Calculated properties

Task: estimate the r²SCAN+D3(BJ) result for rock salt MgSe (space group Fm-3m) (ε_[001] = +1.2%, uniaxial).
Answer: atomic volume 20.2 Å³/atom